Simulation summary

According to r2SCAN, an O atom (bonded to 2 In and 2 Zn; 3.77 Å from the defect) at interstitial H (charge -1; as a hydroxyl; nearest metals Zn at 2.3 Å, Zn at 2.4 Å, Zn at 2.5 Å, In at 2.9 Å and Zn at 2.9 Å) in amorphous indium gallium zinc oxide with an atomic ratio of In:Ga:Zn = 5:1:6 (remark: such values missed their lab check; a learned potential made the glass; it may ionize in a larger cell; metals trap two of the electrons, and in HSE06 such forms are almost never as stable as charge +1; includes a lasting rearrangement of the glass) has a C_Q(¹⁷O) of 3.77 MHz and an EFG asymmetry parameter η of 0.69. At the HSE06 on r2SCAN geometries level, an O atom (bonded to 1 In and 3 Ga at 1.85 to 2.50 Å) in amorphous indium gallium oxide with an atomic In:Ga ratio of 1:2 (defect-free, quenched sample 3) (remark: such values missed their lab check; a learned potential made the glass; the sign means little, as η is near 1) shows a C_Q(¹⁷O) of -2.77 MHz. According to r2SCAN, an O atom (bonded to 2 Ga and 1 Zn; 3.60 Å from the defect) at interstitial H (charge -1; as H on metal; nearest metals Ga at 1.5 Å, Ga at 2.5 Å, Ga at 2.7 Å, In at 2.9 Å and In at 3.2 Å) in amorphous indium gallium zinc oxide with an atomic ratio of In:Ga:Zn = 2:3:1 (remark: such values missed their lab check; a learned potential made the glass; usually not the lowest form at this charge) has a C_Q(¹⁷O) of 4.59 MHz and an EFG asymmetry parameter η of 0.67. At the LAK on r2SCAN geometries level, an O atom (bonded to 3 Ga; 3.29 Å from the defect) at an O vacancy holding two H (charge +2; as one H on metal and a hydroxyl; the missing O was bonded to 2 Ga and 2 Zn; nearest metals Ga at 1.9 Å, Zn at 1.9 Å, Ga at 2.4 Å, Zn at 2.5 Å and Zn at 3.3 Å) in amorphous gallium zinc oxide with an atomic Ga:Zn ratio of 2:1 (remark: such values missed their lab check; a learned potential made the glass) shows a C_Q(¹⁷O) of 6.97 MHz. At the r2SCAN level, an O atom (bonded to 3 Ga; 2.93 Å from the defect) at an O vacancy (charge 0; the missing O was bonded to 3 Ga and 1 Zn; nearest metals Ga at 1.6 Å, Ga at 1.8 Å, Ga at 2.1 Å, Zn at 2.7 Å and Ga at 3.5 Å) in amorphous Ga-Zn oxide (Ga:Zn = 5:1) (remark: such values missed their lab check; a learned potential made the glass) shows a C_Q(¹⁷O) of 5.77 MHz and an EFG asymmetry parameter η of 0.59. At the r2SCAN level, an O atom (bonded to 3 In and 1 Ga; 3.22 Å from the defect) at an O vacancy (charge 0; the missing O was bonded to 2 In and 2 Ga; nearest metals In at 1.8 Å, Ga at 1.8 Å, In at 2.1 Å, Ga at 2.3 Å and Ga at 3.7 Å) in amorphous In-Ga oxide (In:Ga = 2:1) (remark: such values missed their lab check; a learned potential made the glass) shows a C_Q(¹⁷O) of 2.20 MHz and an EFG asymmetry parameter η of 0.40. At the LAK on r2SCAN geometries level, an O atom (neighbours Zn at 1.97 Å (which has 5 O), Zn at 2.03 Å (4 O), Zn at 2.04 Å (4 O), Zn at 2.06 Å (4 O), Zn at 2.50 Å (5 O); 2.85 Å from the defect) at an O vacancy holding one H (charge -1; as H on metal; the missing O was bonded to 4 Zn; nearest metals Zn at 1.7 Å, Zn at 1.8 Å, Zn at 2.3 Å, Zn at 3.2 Å and Zn at 3.4 Å) in amorphous In-Zn oxide (In:Zn = 1:2) (remark: such values missed their lab check; a learned potential made the glass; it may ionize in a larger cell; metals trap two of the electrons, and in HSE06 such forms are almost never as stable as charge +1; includes a lasting rearrangement of the glass) shows a C_Q(¹⁷O) of -2.12 MHz and an EFG asymmetry parameter η of 0.31. At the r2SCAN level, an O atom (bonded to 3 Zn; 3.73 Å from the defect) at interstitial H (charge -1; as a hydroxyl; nearest metals Zn at 2.6 Å, In at 2.6 Å, In at 2.9 Å, In at 2.9 Å and In at 3.0 Å) in amorphous indium gallium zinc oxide with an atomic ratio of In:Ga:Zn = 2:1:2 (remark: such values missed their lab check; a learned potential made the glass; it may ionize in a larger cell; metals trap two of the electrons, and in HSE06 such forms are almost never as stable as charge +1) shows a C_Q(¹⁷O) of 3.27 MHz and an EFG asymmetry parameter η of 0.18.